Relaxed structures from a DFT study of Hf on La's site next to interstitial O in La2O3 (P-3m1)

They can include metastable forms and reference structures, such as a clean host or a free molecule. Learned potentials proposed many of the starting structures, and made any amorphous part.

A periodic cell (HfLa47O73, charge +1), relaxed in r2SCAN:
121
Lattice="0 13.632 0 11.8057 -6.816 0 0 -6.816 -12.2535" pbc="T T T"
O 9.821 -7.953 -11.381
O 7.889 -4.55 -11.383
O 5.914 -1.138 -11.366
O 9.858 -1.139 -11.394
O 1.971 -1.044 -11.397
O 0.067 2.232 -11.409
O 7.825 2.227 -11.423
O 4.002 2.345 -11.391
O 11.787 -11.331 -11.348
O 5.94 -7.94 -11.332
O 3.953 -4.521 -11.321
O 1.986 5.717 -11.299
La 7.884 -9.13 -10.715
La 5.924 -5.67 -10.691
La 9.859 -5.669 -10.711
La 1.963 -5.629 -10.664
La 7.889 -2.279 -10.712
La 0.013 -2.23 -10.718
La 3.923 -2.244 -10.697
La 9.828 1.136 -10.723
La 2.034 1.186 -10.687
La 0.003 4.529 -10.71
La 5.908 1.105 -10.639
La 3.973 4.597 -10.57
O 9.868 -3.422 -9.252
O 9.766 -10.238 -9.228
O 3.987 -6.809 -9.197
O 7.897 -6.799 -9.151
O 11.783 -6.781 -9.193
O 5.959 -3.399 -9.154
O 1.949 -3.345 -9.232
O 7.864 -0.012 -9.213
O 11.749 -0.011 -9.199
O 3.938 0.058 -9.229
O 1.988 3.357 -9.22
O 5.939 3.357 -9.193
La 9.781 -7.911 -7.697
La 3.944 -4.555 -7.697
La 11.794 -4.576 -7.678
La 1.948 -1.15 -7.672
La 9.867 -1.123 -7.702
La 7.861 2.268 -7.67
La 11.776 2.272 -7.708
La 1.956 5.64 -7.718
La 5.919 5.689 -7.666
La 7.837 -4.539 -7.64
La 5.927 -1.181 -7.649
La 3.945 2.225 -7.635
O 11.749 -9.064 -7.06
O 3.934 -2.268 -7.055
O 11.797 -2.308 -7.053
O 3.947 4.511 -7.08
O 1.955 7.923 -7.113
O 5.895 -5.681 -6.999
O 9.8 -5.642 -6.978
O 7.913 -2.262 -6.983
O 1.96 1.11 -7.004
O 5.915 1.077 -6.985
O 9.822 1.137 -7.028
O 7.87 4.528 -7.008
O 3.9 -4.569 -5.282
O 11.791 2.26 -5.308
O 1.954 5.608 -5.328
O 5.91 5.662 -5.259
O 9.762 -7.896 -5.217
O 11.797 -4.572 -5.218
O 1.949 -1.173 -5.213
O 9.888 -1.114 -5.225
O 3.943 2.198 -5.207
O 7.86 2.263 -5.201
O 7.792 -4.509 -5.113
O 5.907 -1.215 -5.146
La 1.969 7.849 -4.654
La 11.706 -9.061 -4.647
La 3.918 -2.325 -4.56
La 7.968 -2.224 -4.564
La 9.857 1.166 -4.576
La 0.026 4.505 -4.578
La 3.935 4.512 -4.588
La 7.836 4.535 -4.56
La 5.805 -5.725 -4.511
La 9.798 -5.636 -4.543
La 1.949 1.1 -4.55
La 5.916 1.095 -4.543
O 1.58 9.977 -3.413
O 3.93 6.595 -3.226
O 9.861 -3.376 -3.093
O 7.886 -0.018 -3.065
O 1.973 3.423 -3.07
O 9.876 3.41 -3.087
O 3.91 -0.054 -2.96
O 0.023 0.007 -3.025
O 5.889 3.41 -3.04
O 0.106 6.848 -3.034
O 7.765 6.836 -2.983
O 5.52 -3.612 -2.74
O 2.657 10.424 -2.537
La 7.789 -4.59 -1.559
La 9.845 -1.141 -1.559
La 7.88 2.268 -1.558
La 2.026 5.747 -1.583
La 5.884 5.671 -1.552
La 9.858 5.679 -1.564
La 0.042 9.068 -1.553
La 11.8 -4.509 -1.544
La 1.985 -1.055 -1.463
La 5.883 -1.144 -1.521
La 3.945 2.291 -1.538
Hf 4.067 9.273 -1.218
O 7.856 -2.308 -0.954
O 2.338 8.138 -1.027
O 9.815 -5.663 -0.931
O 5.906 1.127 -0.893
O 9.873 1.142 -0.923
O 3.924 4.547 -0.864
O 7.877 4.54 -0.915
O 0.031 4.583 -0.903
O 5.662 8.001 -0.887
O 0.037 11.349 -0.902
O 1.967 1.196 -0.837
O 4.005 -2.366 -0.706

A periodic cell (HfLa47O73, charge -1), relaxed in r2SCAN:
121
Lattice="0 13.632 0 11.8057 -6.816 0 0 -6.816 -12.2535" pbc="T T T"
O 0 2.255 -11.729
O 5.975 -7.903 -11.353
O 9.845 -7.898 -11.366
O 7.923 -4.566 -11.377
O 9.885 -1.176 -11.368
O 1.961 -1.082 -11.366
O 5.831 -1.087 -11.353
O 3.882 2.25 -11.377
O 1.921 5.641 -11.368
O 0 -4.639 -11.335
O 3.938 -4.542 -11.33
O 7.868 2.274 -11.33
La 7.909 -9.067 -10.694
La 1.978 -5.733 -10.686
La 5.944 -5.648 -10.699
La 0 -2.316 -10.696
La 3.896 -2.251 -10.694
La 7.837 -2.254 -10.71
La 9.828 1.083 -10.686
La 5.862 1.168 -10.699
La 3.968 4.562 -10.71
La 9.947 -5.618 -10.647
La 1.859 1.198 -10.647
La 0 4.404 -10.647
O 0 2.267 -9.304
O 9.853 -10.227 -9.174
O 3.927 -6.826 -9.184
O 1.952 -3.411 -9.174
O 5.91 -3.398 -9.19
O 9.4 -3.156 -9.164
O 7.879 -0.01 -9.184
O 5.895 3.418 -9.19
O 2.405 3.661 -9.164
O 7.946 -6.777 -9.126
O 0 -0.517 -9.149
O 3.859 0.039 -9.126
O 0 6.732 -9.107
La 9.898 -7.96 -7.696
La 3.935 -4.545 -7.688
La 7.896 -4.49 -7.705
La 9.804 -1.192 -7.698
La 1.907 -1.143 -7.696
La 5.869 -1.119 -7.668
La 3.909 2.326 -7.705
La 7.87 2.271 -7.688
La 2.002 5.624 -7.698
La 5.937 5.697 -7.668
La 0 9.044 -7.653
Hf 0 2.268 -7.364
O 10.07 -5.549 -7.079
O 1.736 1.267 -7.079
O 0 4.273 -7.076
O 5.909 -5.661 -7.035
O 3.911 -2.28 -7.025
O 9.826 1.117 -7.01
O 5.896 1.155 -7.035
O 7.894 4.536 -7.025
O 1.98 7.933 -7.01
O 0 -2.357 -6.913
O 7.803 -2.234 -6.933
O 4.002 4.582 -6.933
O 7.916 -4.56 -5.27
O 3.889 2.256 -5.27
O 9.849 -7.902 -5.247
O 3.941 -4.549 -5.234
O 9.87 -1.175 -5.246
O 1.957 -1.086 -5.247
O 5.858 -1.114 -5.222
O 0 2.269 -5.156
O 7.865 2.267 -5.234
O 1.935 5.641 -5.246
O 5.947 5.702 -5.222
O 0 9.035 -5.159
La 5.93 -5.665 -4.584
La 0 -2.277 -4.558
La 3.909 -2.271 -4.577
La 7.843 -2.27 -4.559
La 9.809 1.098 -4.586
La 5.875 1.151 -4.584
La 3.963 4.546 -4.558
La 7.896 4.545 -4.577
La 1.997 7.914 -4.586
La 9.834 -5.671 -4.512
La 1.972 1.145 -4.512
La 0 4.538 -4.503
O 5.951 -3.406 -3.1
O 9.826 -3.447 -3.054
O 7.844 -0.03 -3.098
O 3.925 0.051 -3.072
O 1.979 3.369 -3.054
O 5.854 3.41 -3.1
O 9.792 3.451 -3.111
O 0 6.714 -3.075
O 3.962 6.786 -3.098
O 7.88 6.867 -3.072
O 2.014 10.267 -3.111
O 0 0.033 -3.045
La 0 9.075 -1.706
La 5.927 -1.116 -1.556
La 7.886 2.275 -1.557
La 5.878 5.7 -1.556
La 3.92 9.091 -1.557
La 7.873 -4.542 -1.537
La 1.957 -1.154 -1.537
La 9.848 -1.13 -1.536
La 0 2.234 -1.522
La 3.933 2.274 -1.537
La 1.958 5.686 -1.536
La 9.849 5.662 -1.537
O 9.816 1.126 -0.998
O 1.99 7.942 -0.998
O 0 11.363 -0.979
O 9.822 -5.694 -0.872
O 3.969 -2.257 -0.931
O 7.877 -2.274 -0.882
O 1.983 1.122 -0.872
O 5.91 1.154 -0.894
O 0 4.502 -0.909
O 3.928 4.542 -0.882
O 7.836 4.559 -0.931
O 5.896 7.97 -0.894

A periodic cell (HfLa47O73, charge +2, net moment 1 μB), relaxed in HSEsol:
121
Lattice="0 13.5016 0 11.6927 -6.7508 0 0 -6.7508 -12.0849" pbc="T T T"
O 3.823 2.238 -11.368
O 1.941 -1.017 -11.279
O 0.157 2.162 -11.339
O 7.752 2.216 -11.257
O 11.67 -11.236 -11.173
O 5.869 -7.861 -11.171
O 9.727 -7.868 -11.215
O 3.916 -4.483 -11.166
O 7.831 -4.501 -11.216
O 5.862 -1.118 -11.228
O 9.78 -1.144 -11.221
O 1.975 5.653 -11.164
La 7.804 -9.029 -10.57
La 9.8 -5.609 -10.581
La -0.001 -2.221 -10.557
La 3.889 -2.225 -10.561
La 7.814 -2.25 -10.561
La 9.723 1.115 -10.563
La 0.029 4.455 -10.582
La 1.943 -5.587 -10.515
La 5.878 -5.612 -10.54
La 5.818 1.117 -10.538
La 3.923 4.502 -10.472
La 1.981 1.127 -10.369
O 9.661 -10.12 -9.089
O 5.893 -3.35 -9.055
O 9.837 -3.421 -9.131
O 1.939 -3.304 -9.102
O 7.772 0 -9.097
O 11.67 -0.023 -9.057
O 0.016 0.055 -9.095
O 3.906 0.053 -9.107
O 1.971 3.318 -9.096
O 5.784 3.284 -9.113
O 3.931 -6.773 -9.036
O 7.811 -6.732 -9.025
La 9.655 -7.85 -7.597
La 3.897 -4.503 -7.592
La 7.787 -4.497 -7.573
La 5.879 -1.161 -7.565
La 9.789 -1.112 -7.614
La 7.779 2.242 -7.573
La 11.664 2.248 -7.603
La 1.946 5.612 -7.596
La 5.816 5.658 -7.565
La 11.674 -4.516 -7.54
La 1.926 -1.159 -7.55
La 3.92 2.207 -7.523
O 11.624 -8.977 -6.973
O 3.901 -2.243 -6.954
O 1.935 7.865 -6.992
O 5.851 -5.609 -6.916
O 9.718 -5.605 -6.886
O 7.846 -2.242 -6.927
O 1.946 1.098 -6.922
O 5.859 1.075 -6.877
O 9.722 1.127 -6.949
O 0.009 4.481 -6.928
O 3.901 4.457 -6.933
O 7.732 4.494 -6.919
O 9.642 -7.839 -5.161
O 3.87 -4.52 -5.198
O 1.92 -1.151 -5.151
O 9.781 -1.107 -5.186
O 11.673 2.241 -5.222
O 1.957 5.582 -5.194
O 7.75 -4.457 -5.097
O 11.69 -4.521 -5.128
O 5.862 -1.195 -5.095
O 3.899 2.19 -5.122
O 7.786 2.257 -5.136
O 5.788 5.65 -5.13
La 11.579 -8.97 -4.592
La 5.818 -5.601 -4.498
La 9.71 -5.599 -4.483
La 3.886 -2.278 -4.516
La 7.892 -2.2 -4.525
La 1.924 1.08 -4.487
La 5.872 1.083 -4.476
La 9.749 1.141 -4.526
La 3.879 4.415 -4.533
La 0.009 4.486 -4.513
La 7.726 4.505 -4.502
La 1.935 7.817 -4.547
O 1.585 9.966 -3.383
O 3.899 6.628 -3.117
O 9.737 -3.354 -3.039
O 0.012 0.005 -2.989
O 7.813 -0.011 -3.033
O 1.962 3.419 -2.999
O 5.838 3.39 -3.012
O 9.816 3.354 -3.005
O 0.003 6.738 -3.005
O 7.722 6.78 -2.973
O 3.881 -0.03 -2.937
O 5.507 -3.573 -2.769
O 2.624 10.375 -2.516
O 2.534 7.904 -1.675
La 1.949 5.565 -1.569
La 0.023 8.974 -1.602
La 7.763 -4.533 -1.54
La 11.673 -4.493 -1.515
La 5.841 -1.11 -1.502
La 9.741 -1.125 -1.542
La 1.971 -1.039 -1.451
La 3.918 2.258 -1.513
La 7.821 2.252 -1.535
La 5.866 5.616 -1.518
La 9.782 5.61 -1.538
Hf 4.091 9.194 -1.329
O 9.726 -5.628 -0.896
O 7.775 -2.275 -0.926
O 11.685 -2.249 -0.871
O 5.866 1.128 -0.875
O 9.787 1.142 -0.909
O 3.903 4.504 -0.873
O 7.81 4.502 -0.897
O 5.668 7.942 -0.912
O 0.046 11.221 -0.902
O 1.948 1.191 -0.828
O 4.004 -2.337 -0.737

A periodic cell (HfLa47O73, charge +1), relaxed in HSEsol:
121
Lattice="0 13.5016 0 11.6927 -6.7508 0 0 -6.7508 -12.0849" pbc="T T T"
O 7.754 2.208 -11.262
O 11.676 -11.224 -11.192
O 5.881 -7.863 -11.177
O 9.729 -7.878 -11.221
O 3.914 -4.478 -11.17
O 7.812 -4.505 -11.226
O 5.857 -1.125 -11.211
O 9.763 -1.129 -11.235
O 1.953 -1.039 -11.24
O 0.058 2.213 -11.246
O 3.963 2.319 -11.232
O 1.969 5.66 -11.142
La 7.808 -9.041 -10.566
La 9.761 -5.617 -10.56
La 7.812 -2.257 -10.564
La 0.014 -2.21 -10.567
La 9.735 1.124 -10.573
La 0.003 4.486 -10.56
La 1.945 -5.577 -10.516
La 5.866 -5.615 -10.543
La 3.887 -2.223 -10.548
La 5.853 1.097 -10.493
La 2.012 1.174 -10.543
La 3.936 4.55 -10.422
O 9.677 -10.139 -9.096
O 3.947 -6.742 -9.071
O 11.677 -6.719 -9.066
O 9.769 -3.388 -9.117
O 1.934 -3.317 -9.102
O 7.787 -0.011 -9.084
O 11.64 -0.012 -9.074
O 3.9 0.056 -9.1
O 1.969 3.325 -9.09
O 5.88 3.329 -9.068
O 7.819 -6.734 -9.027
O 5.898 -3.366 -9.032
La 9.689 -7.839 -7.591
La 3.905 -4.509 -7.595
La 11.682 -4.533 -7.572
La 1.93 -1.138 -7.569
La 9.771 -1.115 -7.597
La 7.786 2.247 -7.564
La 11.664 2.25 -7.606
La 1.938 5.586 -7.615
La 5.862 5.636 -7.563
La 7.764 -4.495 -7.535
La 5.871 -1.165 -7.548
La 3.905 2.205 -7.531
O 11.64 -8.98 -6.964
O 11.686 -2.285 -6.952
O 3.898 -2.244 -6.958
O 3.909 4.47 -6.98
O 1.937 7.846 -7.014
O 5.838 -5.626 -6.902
O 9.709 -5.593 -6.883
O 7.835 -2.24 -6.888
O 1.941 1.1 -6.904
O 5.858 1.073 -6.889
O 9.728 1.124 -6.931
O 7.793 4.486 -6.91
O 1.937 5.554 -5.251
O 3.861 -4.521 -5.212
O 9.791 -1.107 -5.156
O 11.678 2.238 -5.236
O 5.851 5.61 -5.183
O 9.671 -7.826 -5.15
O 7.721 -4.466 -5.05
O 11.684 -4.528 -5.145
O 1.931 -1.163 -5.142
O 5.854 -1.197 -5.083
O 3.904 2.181 -5.133
O 7.787 2.242 -5.13
La 11.597 -8.979 -4.582
La 1.95 7.777 -4.591
La 5.75 -5.667 -4.452
La 9.705 -5.587 -4.479
La 3.886 -2.297 -4.502
La 7.89 -2.203 -4.501
La 1.93 1.089 -4.485
La 5.859 1.088 -4.478
La 9.763 1.151 -4.513
La 0.025 4.463 -4.514
La 3.897 4.471 -4.525
La 7.762 4.493 -4.496
O 1.57 9.882 -3.357
O 3.892 6.552 -3.174
O 9.76 -3.347 -3.045
O 0.021 0.003 -2.984
O 7.809 -0.02 -3.023
O 1.953 3.391 -3.024
O 5.834 3.378 -3
O 9.784 3.374 -3.038
O 0.094 6.78 -2.995
O 3.875 -0.055 -2.925
O 7.701 6.77 -2.949
O 5.474 -3.57 -2.711
O 2.626 10.315 -2.514
La 2.004 5.691 -1.562
La 7.721 -4.544 -1.54
La 11.689 -4.468 -1.523
La 5.828 -1.132 -1.501
La 9.75 -1.131 -1.538
La 7.804 2.247 -1.538
La 3.906 2.27 -1.519
La 5.829 5.619 -1.533
La 9.766 5.623 -1.543
La 0.032 8.978 -1.531
La 1.971 -1.05 -1.443
Hf 4.026 9.182 -1.212
O 2.297 8.059 -1.004
O 9.723 -5.611 -0.914
O 7.781 -2.285 -0.935
O 5.849 1.118 -0.881
O 9.773 1.128 -0.904
O 0.031 4.538 -0.89
O 3.888 4.505 -0.855
O 7.801 4.498 -0.903
O 5.62 7.926 -0.874
O 0.038 11.24 -0.887
O 1.949 1.18 -0.827
O 3.966 -2.341 -0.698

A periodic cell (HfLa47O73, charge -1), relaxed in HSEsol:
121
Lattice="0 13.5016 0 11.6927 -6.7508 0 0 -6.7508 -12.0849" pbc="T T T"
O 0 2.236 -11.576
O 5.915 -7.83 -11.199
O 9.751 -7.826 -11.21
O 0 -4.59 -11.183
O 3.899 -4.499 -11.173
O 7.845 -4.52 -11.221
O 9.787 -1.163 -11.212
O 1.941 -1.075 -11.21
O 5.778 -1.079 -11.199
O 3.848 2.231 -11.221
O 7.793 2.252 -11.173
O 1.905 5.588 -11.212
La 0 -2.292 -10.551
La 7.763 -2.233 -10.563
La 3.929 4.517 -10.563
La 7.833 -8.979 -10.544
La 1.957 -5.677 -10.538
La 5.887 -5.596 -10.549
La 9.855 -5.562 -10.507
La 3.86 -2.228 -10.544
La 9.735 1.073 -10.538
La 1.837 1.189 -10.507
La 5.806 1.155 -10.549
La 0 4.358 -10.506
O 0 2.244 -9.191
O 3.889 -6.762 -9.057
O 5.855 -3.366 -9.062
O 7.803 -0.012 -9.057
O 5.837 3.384 -9.062
O 9.759 -10.127 -9.047
O 7.863 -6.716 -9.002
O 1.933 -3.377 -9.047
O 9.324 -3.132 -9.036
O 0 -0.498 -9.022
O 3.829 0.035 -9.002
O 2.369 3.618 -9.036
O 0 6.676 -8.984
La 9.802 -7.883 -7.591
La 3.898 -4.501 -7.583
La 7.821 -4.448 -7.6
La 9.711 -1.18 -7.594
La 1.891 -1.132 -7.591
La 5.815 -1.109 -7.563
La 7.794 2.249 -7.583
La 3.872 2.302 -7.6
La 1.981 5.571 -7.594
La 5.878 5.642 -7.563
La 0 8.961 -7.549
Hf 0 2.247 -7.262
O 9.966 -5.5 -6.973
O 1.727 1.251 -6.973
O 0 4.24 -6.969
O 5.853 -5.608 -6.936
O 3.875 -2.258 -6.927
O 5.84 1.143 -6.936
O 9.731 1.108 -6.914
O 7.817 4.493 -6.927
O 1.961 7.858 -6.914
O 0 -2.33 -6.82
O 7.732 -2.216 -6.839
O 3.96 4.535 -6.839
O 9.753 -7.83 -5.173
O 3.903 -4.505 -5.163
O 7.838 -4.516 -5.195
O 9.774 -1.162 -5.173
O 1.939 -1.079 -5.173
O 3.855 2.235 -5.196
O 7.789 2.246 -5.163
O 1.919 5.589 -5.173
O 5.806 -1.105 -5.149
O 0 2.247 -5.08
O 5.886 5.646 -5.149
O 0 8.953 -5.092
La 5.872 -5.611 -4.519
La 0 -2.254 -4.493
La 3.874 -2.25 -4.512
La 7.77 -2.249 -4.493
La 5.821 1.14 -4.519
La 9.715 1.09 -4.522
La 3.923 4.501 -4.493
La 7.819 4.501 -4.512
La 1.977 7.84 -4.522
La 9.737 -5.618 -4.448
La 1.955 1.132 -4.448
La 0 4.497 -4.44
O 5.891 -3.375 -3.054
O 7.771 -0.027 -3.053
O 5.801 3.376 -3.054
O 9.699 3.413 -3.067
O 3.922 6.724 -3.053
O 1.993 10.164 -3.067
O 9.731 -3.412 -3.012
O 0 0.03 -3.004
O 3.888 0.049 -3.03
O 1.961 3.338 -3.012
O 0 6.656 -3.036
O 7.804 6.799 -3.03
La 0 8.988 -1.694
La 7.796 -4.499 -1.515
La 1.938 -1.143 -1.518
La 5.869 -1.106 -1.536
La 9.752 -1.119 -1.517
La 0 2.214 -1.504
La 3.896 2.252 -1.515
La 7.81 2.252 -1.537
La 1.941 5.632 -1.517
La 5.823 5.645 -1.536
La 9.755 5.608 -1.518
La 3.883 9.003 -1.537
O 9.724 1.116 -0.978
O 1.969 7.867 -0.978
O 0 11.253 -0.964
O 9.729 -5.64 -0.861
O 7.802 -2.252 -0.87
O 3.929 -2.236 -0.919
O 1.964 1.111 -0.861
O 5.853 1.142 -0.879
O 0 4.463 -0.9
O 3.891 4.499 -0.87
O 7.764 4.514 -0.919
O 5.84 7.893 -0.879
